DFT results

Formula & Symmetry & Method & Remark & Result \\
\hline
Tb3Ni6Al2 & Im-3m & r2SCAN & - & Vzz at the Ni nucleus -2.86 ×10²¹ V/m²; quadrupole asymmetry parameter for nickel 0.11; absolute value of the nuclear quadrupole coupling constant of nickel 11.2 MHz; frequency of the uppermost Ni NQR line 5.62 MHz; Vzz at the Al nucleus 1.95 ×10²¹ V/m²; quadrupole asymmetry parameter for aluminum 0.00 \\
Zr-Cu-Zn compound Zr₆CuZn₅ & Immm & r2SCAN & - & stiffness matrix element C44 64.3 GPa; stiffness matrix element C55 23.0 GPa; stiffness matrix element C66 63.9 GPa \\
V-Rh-Zn compound V₂Rh₃Zn & P4/mmm & r2SCAN & - & 3d-projected local density of states at the Fermi level per eV per vanadium atom 1.08; 4d-projected local density of states at the Fermi level per eV per rhodium atom 0.36; 3d-projected local density of states at the Fermi level per eV per zinc atom 0.010 \\
Sc-Hf-In compound Sc₉HfIn₂ & P4/mmm & r2SCAN & - & formation energy per atom -0.20 eV/atom \\
Cs₂MoCl₄F₂ & C2/m & r2SCAN+U+rVV10 shifted to the HSE06 gap & - & computed optical absorption onset relative to Eg 1.48 eV; photon energy at which the direct absorption coefficient reaches 10 μm⁻¹ 3.64 eV; α at 589 nm (direct transitions only) 0.043 per μm; ideal solar cell efficiency for a 0.5 μm thick absorber with direct absorption only 1.4 % \\
Na₃I₂Br & I4/mmm & r2SCAN+rVV10 & - & me* (DOS) 0.30 m₀; effective DOS Nc (T = 300 K) 4.2e+18 per cm³; spacing of the two lowest CBs 1.34 eV; mh 1.7 m₀; density of states effective mass of holes 4.4 m₀; effective density of states at the valence band edge at 300 K 2.3e+20 per cm³ \\
Ba2Au2In & Cmmm & r2SCAN & - & number of 5p electrons per barium atom in filled states 6.0; mean energy of the filled barium 5p states measured from the Fermi level -14.03 eV; number of 5d electrons per gold atom in filled states 9.8; mean energy of the filled gold 5d states measured from the Fermi level -4.61 eV; number of 5s electrons per indium atom in filled states 1.7; mean energy of the filled indium 5s states measured from the Fermi level -5.10 eV \\
La-Mg compound LaMg₄ & Immm & r2SCAN & - & formation energy per atom -0.06 eV/atom \\
K2TlRhCl8 & P2/m & r2SCAN+rVV10 & - & energy above hull (E_hull) 84 meV per atom; atomization energy per atom 3.05 eV/atom; density 3.39 g/cc; formation enthalpy with spin-orbit coupling -1.333 eV/atom \\
Na₆CdBr₆Cl₂ & Fm-3m & r2SCAN+rVV10 & - & shear modulus of elasticity 13.4 GPa; tensile modulus 33.5 GPa; Poisson ratio (ν) 0.25; density 3.44 g/cc; modulus of hydrostatic compression 22.1 GPa; universal anisotropy index A^U 0.34 \\
Ca₃Fe₂Hf₂SiO₁₂ & I4₁/acd & r2SCAN+U shifted to the HSE06 gap & - & long-wavelength refractive index 1.90; high-frequency dielectric constant ε∞ 3.62; refractive index at 589 nm 1.94; optical birefringence (λ → ∞) 0.011; Δn at 589 nm 0.014; Abbe number (νd) 33 \\
La-Au-Al compound LaAu₃Al₇ & R-3c & r2SCAN & - & reflectivity at 450 nm 58 %; reflectivity at 550 nm 59 %; reflectivity at 633 nm 60 %; reflectivity at 650 nm 60 % \\
NaCaB₅O₉ & P2₁/c & r2SCAN & - & formation energy per atom -2.73 eV/atom \\
Sr2Pd3Si & R-3m & HSE06 & - & computed band gap Eg 0.00 eV \\
K₄Na₂Pd(HIO₆)₂·8H₂O & P-1 & r2SCAN & - & stiffness matrix element C11 45.5 GPa; stiffness matrix element C12 31.9 GPa; stiffness matrix element C13 20.8 GPa; stiffness matrix element C22 51.6 GPa; stiffness matrix element C23 28.3 GPa; stiffness matrix element C33 71.3 GPa \\
GdHoH₂I₄ & P-6m2 & HSE06 & 4f levels left out & computed min. direct gap 3.83 eV \\